| Formula | System | Theory | Remark | Core-level C 1s binding energy (from the vacuum level of the adsorbate-free surface, calibrated to one measured line) [eV] |
|---|---|---|---|---|
| (101) face of alpha-cristobalite SiO2 carrying 4.9 hydroxyls per square nanometre as single silanols | C atom (in C5H5Ru; bonded to H, 2 C and Ru; one of 5 alike) of the adsorbed product of the step O-H* + RuCp2 → O-Ru(C5H5)* + CpH, 0.61 nm⁻² coverage | r2SCAN ΔSCF on r2SCAN+rVV10 geometries | its lab check passed, but had no case like this; the product may have lower forms | 290.62 |